- gas-phase reaction GaH2I → GaHI + H: r2SCAN-D4//PBE0-D3(BJ) (remark: not checked against measurements) BDE at 298 K 309.3 kJ/mol
- YRh3B2 [P6/mmm], crystal structure from r2SCAN: r2SCAN + Boltzmann transport with a constant mean free path (remark: this method missed its lab check; a component's sign depends on the scattering that is assumed; the bands' parts of the mean Hall coefficient nearly cancel, so unequal scattering could change even its sign; so anisotropic that a polycrystal's value can lie far from the mean) ordinary low-field Hall coefficient RH for B ∥ a at 295 K (negative for electrons) 1.32 ×10⁻¹⁰ m³/C, ordinary weak-field Hall coefficient at 295 K with the field along the c axis (negative for electron-like carriers) 0.221 ×10⁻¹⁰ m³/C, orientationally averaged weak-field ordinary Hall coefficient at 295 K 0.952 ×10⁻¹⁰ m³/C
- W2C [P-31m], Al migration by the interstitial mechanism: r²SCAN (remark: not checked against measurements) migration energy in the (001) plane 0.96 eV, Em (3D) 2.13 eV, highest saddle-point energy along the Al diffusion path relative to bulk Al 5.71 eV
- tBuCOOH adsorbed on amorphous SiO2 with 2.1 OSiMe3 and 2.1 OH per nm², molecularly adsorbed at 0.69 per nm²: r2SCAN+rVV10 (remark: distant slab atoms move, so it may depend on the cell's size; one small patch, and a learned potential made the glass; the surface is metastable, as it has a lower form; at best metastable, as a reacted form is lower in r2SCAN+rVV10) total Bader charge summed over the adsorbate atoms, net of nuclear charge -0.01 e, adsorbate-induced shift of the vacuum level -0.39 eV